First-principles data

Crystal  Symmetry  Case  Theory  Remark  Result
orthorhombic Hf0.5Zr0.5O2(100) on amorphous SiO2  -  O atom (bonded to 1 Si at 1.62 Å, 1 Zr at 2.17 Å and 1 Hf at 2.45 Å; 2.9 Å from the defect's centre; 0.2 Å into the amorphous SiO2 from the interface) at an O vacancy with added Cl (charge +1; 0.6 Å into the orthorhombic Hf0.5Zr0.5O2 from the interface) in a stack  HSE06 ΔSCF  atoms' shifts narrowly missed their lab check; one small model of the interface; the alloy is an ordered stand-in; includes this model's interface dipole  O 1s core-level shift vs. the average line in pristine orthorhombic Hf0.5Zr0.5O2 0.82 eV
amorphous GaZnO_x (Ga/Zn = 1/2)  -  O atom (neighbours Ga at 1.91 Å (which has 4 O), Zn at 1.94 Å (4 O), Zn at 1.99 Å (3 O), Zn at 2.04 Å (4 O); 2.54 Å from the defect) at interstitial H (charge -1; as H on metal; nearest metals Zn at 1.7 Å, Zn at 1.7 Å, Zn at 2.6 Å, Ga at 2.7 Å and Zn at 2.7 Å)  r²SCAN ΔSCF  not checked against measurements; a learned potential made the glass; usually not the lowest form at this charge; without the cell's charged background, about 0.2 eV higher per unit of positive charge  O 1s core-level binding energy shift relative to the O average in the defect-free film -0.17 eV
amorphous In-Ga-Zn oxide (In:Ga:Zn = 4:1:1)  -  O atom (neighbours Ga at 2.04 Å (which has 5 O), In at 2.19 Å (4 O), In at 2.20 Å (4 O), In at 2.21 Å (5 O); 2.54 Å from the defect) at an O vacancy with one H 2.5 Å away (charge -1; as H on metal; the missing O was bonded to 4 In; the metals nearest to the vacant site are In at 1.9 Å, In at 2.0 Å, In at 2.0 Å, In at 2.4 Å and In at 3.7 Å)  r²SCAN ΔSCF  not checked against measurements; a learned potential made the glass; the structure isn't a minimum in HSE06; it may ionize in a larger cell; metals trap two of the electrons, and in HSE06 such forms are almost never as stable as charge +1; includes a lasting rearrangement of the glass; without the cell's charged background, about 0.2 eV higher per unit of positive charge  O 1s core-level binding energy shift relative to the O average in the defect-free film 0.17 eV
baddeleyite (ZrO2)  -  fluorine incorporated on the oxygen sublattice neighboring lanthanum incorporated on the zirconium sublattice, charge 0, on the O site with 3 Zr at 2.05 to 2.16 Å, atom: O with 2 Zr at 1.99 to 2.11 Å and 1 La at 2.25 Å, 2.3 Å from the defect  PBEsol ΔSCF on r²SCAN geometries  such values missed their lab check  O 1s BE shift referenced to the same crystallographic site in the pristine host -0.29 eV; O 1s core-level shift with respect to the site-averaged pristine bulk value -0.51 eV
Ga2O3 in the amorphous state  -  O atom (of a hydroxyl; neighbours Ga at 1.88 Å (which has 4 O), Ga at 1.96 Å (5 O); H at 0.982 Å; 0.98 Å from the defect) at interstitial H (charge +1; as a hydroxyl; nearest metals Ga at 2.5 Å, Ga at 2.5 Å, Ga at 2.7 Å, Ga at 2.9 Å and Ga at 3.1 Å)  r²SCAN ΔSCF  a learned potential made the glass; without the cell's charged background, about 0.2 eV higher per unit of positive charge  O 1s core-level binding energy shift relative to the O average in the defect-free film 1.58 eV
amorphous In-Ga-Zn oxide (In:Ga:Zn = 1:4:1)  -  O atom (neighbours Ga at 1.82 Å (which has 4 O), Ga at 1.87 Å (4 O), Ga at 2.19 Å (5 O); 2.62 Å from the defect) at an O vacancy (charge +2; the missing O was bonded to 2 Ga and 1 Zn; nearest metals Ga at 1.6 Å, Ga at 2.4 Å, Zn at 2.7 Å, Ga at 3.0 Å and Ga at 3.5 Å)  LAK ΔSCF on r²SCAN geometries  not checked against measurements; a learned potential made the glass; includes a lasting rearrangement of the glass; without the cell's charged background, about 0.2 eV higher per unit of positive charge  O 1s core-level binding energy shift relative to the O average in the defect-free film 0.65 eV
amorphous InGaO_x (In/Ga = 1/5)  -  O atom (neighbours Ga at 1.85 Å (which has 4 O), Ga at 1.91 Å (4 O), Ga at 1.96 Å (4 O); 2.23 Å from the defect) at an O vacancy (charge +2; the missing O was bonded to 3 Ga; nearest metals Ga at 1.8 Å, Ga at 2.3 Å, Ga at 2.4 Å, Ga at 2.5 Å and In at 3.5 Å)  r²SCAN ΔSCF  not checked against measurements; a learned potential made the glass; without the cell's charged background, about 0.2 eV higher per unit of positive charge  O 1s core-level binding energy shift relative to the O average in the defect-free film 1.15 eV
amorphous HfO2 between W(110) electrodes with 6.2 more O per nm²  -  added O atom (bonded to 3 W at 2.11 to 2.26 Å and 2 Hf at 2.41 to 2.43 Å; 1.4 Å outside the electrode's outer plane) at interstitial O (1.4 Å outside the electrode's outer plane) in a stack  LAK ΔSCF on r²SCAN geometries  atoms' shifts narrowly missed their lab check; one small model of the interface; the stack has a lower, rebuilt form; the shift's zero is unsure by a few tenths of an eV  shift in the oxygen 1s core-electron binding energy from its mean between 3 and 5.5 Å from the metal in defect-free amorphous HfO2 -0.10 eV
hydroxylated hexagonal La2O3(0001) surface at a coverage of 10.0 OH nm⁻²  -  O atom (in C2H3O2; bonded to C, and to La of the surface; accepting an H bond from O) of the adsorbed product of the step OH* + AcOH → OAc* + H2O, surface concentration Γ = 0.83 nm⁻²  r²SCAN ΔSCF on r²SCAN+rVV10 geometries  not checked against measurements; one of several forms of this termination; the surface is metastable, as it has a lower form; the product may have lower forms; a little less sure, as it converged slowly  O 1s XPS chemical shift referenced to the O atom bonded to C in the free AcOH molecule -2.48 eV; electronic relaxation part of the oxygen 1s XPS shift, referenced to O attached to C in AcOH vapour -1.79 eV
SiO2/Si(001)  -  O atom (bonded to 2 Si at 1.64 Å with an angle of 154°; 3.8 Å from the defect's centre; 0.3 Å into the Si from the interface) at a Si dangling bond (backed by three Si, a model of the Pb1 centre) with added S (charge -1; at the interface) in a stack  r²SCAN ΔSCF on HSE06 geometries  atoms' shifts narrowly missed their lab check; one small model of the interface; includes this model's interface dipole  O 1s BE shift (reference: mean peak position inside the amorphous SiO2, defect absent) -1.81 eV
amorphous Ga-Zn oxide (Ga:Zn = 1:5)  -  O atom (neighbours Ga at 1.89 Å (which has 4 O), Zn at 1.97 Å (3 O), Zn at 2.06 Å (4 O), Zn at 2.28 Å (5 O); 2.22 Å from the defect) at an O vacancy (charge +2; the missing O was bonded to 4 Zn; nearest metals Zn at 2.1 Å, Zn at 2.4 Å, Zn at 2.6 Å, Zn at 3.0 Å and Ga at 3.2 Å)  LAK ΔSCF on r²SCAN geometries  not checked against measurements; a learned potential made the glass; includes a lasting rearrangement of the glass; without the cell's charged background, about 0.2 eV higher per unit of positive charge  O 1s core-level binding energy shift relative to the O average in the defect-free film 0.79 eV
amorphous InGaO_x (In/Ga = 3/1)  -  O atom (neighbours Ga at 1.92 Å (which has 4 O), In at 2.21 Å (5 O), In at 2.32 Å (5 O), In at 2.48 Å (6 O); 3.15 Å from the defect) at an O vacancy holding one H (charge +1; as H on metal; the missing O was bonded to 2 In and 2 Ga; nearest metals Ga at 1.9 Å, In at 2.3 Å, Ga at 2.4 Å, In at 2.5 Å and Ga at 3.4 Å)  HSE06 ΔSCF on r²SCAN geometries  not checked against measurements; a learned potential made the glass; the structure isn't a minimum in HSE06; includes a lasting rearrangement of the glass; without the cell's charged background, about 0.2 eV higher per unit of positive charge  O 1s core-level binding energy shift relative to the O average in the defect-free film 0.84 eV
amorphous GaZnO_x (Ga/Zn = 2/1)  -  O atom (neighbours Ga at 1.82 Å (which has 4 O), Ga at 1.84 Å (4 O), Zn at 2.05 Å (4 O)), sample 4, generated by quenching, no defect introduced  r²SCAN ΔSCF  not checked against measurements; a learned potential made the glass  O 1s core-level binding energy shift relative to the O average in the defect-free film -0.07 eV
amorphous phase of InGaZnO4 (3 K/ps quench)  -  O atom (neighbours Zn at 1.86 Å (which has 4 O), Ga at 1.88 Å (4 O), Ga at 2.00 Å (5 O); 3.58 Å from the defect) at an O vacancy with one H 2.3 Å away (charge -1; as H on metal; the missing O was bonded to 2 In and 1 Ga; the metals nearest to the vacant site are Ga at 1.4 Å, In at 1.8 Å, In at 2.2 Å, Ga at 3.3 Å and Zn at 3.5 Å)  HSE06 ΔSCF on r²SCAN geometries  not checked against measurements; a learned potential made the glass; metals trap two of the electrons, and in HSE06 such forms are almost never as stable as charge +1; without the cell's charged background, about 0.2 eV higher per unit of positive charge  O 1s core-level binding energy shift relative to the O average in the defect-free film -0.50 eV
non-crystalline In–Ga–Zn oxide with [In]:[Ga]:[Zn] = 3:1:1  -  O atom (of a hydroxyl; neighbours Ga at 1.93 Å (which has 5 O), Ga at 2.11 Å (6 O), In at 2.62 Å (6 O); H at 0.982 Å; 0.98 Å from the defect) at interstitial H (charge +1; as a hydroxyl; nearest metals Ga at 2.4 Å, In at 2.6 Å, Ga at 2.6 Å, In at 2.9 Å and In at 2.9 Å)  LAK ΔSCF on r²SCAN geometries  a learned potential made the glass; without the cell's charged background, about 0.2 eV higher per unit of positive charge  O 1s core-level binding energy shift relative to the O average in the defect-free film 1.27 eV
ordered Hf0.5Zr0.5O2  Pc  nitrogen incorporated on the oxygen sublattice neighboring titanium incorporated on the hafnium sublattice, polar orthorhombic phase, Hf and Zr in alternate (001) planes, charge +1, on the O site with 2 Hf at 2.04 to 2.14 Å and 1 Zr at 2.17 Å, atom: O with 1 N at 1.51 Å, 1 Ti at 1.92 Å and 1 Zr at 2.24 Å, 1.5 Å from the defect  HSE06 ΔSCF on r²SCAN geometries  such values missed their lab check  O 1s BE shift referenced to the same crystallographic site in the pristine host 2.01 eV; O 1s core-level shift with respect to the site-averaged pristine bulk value 1.77 eV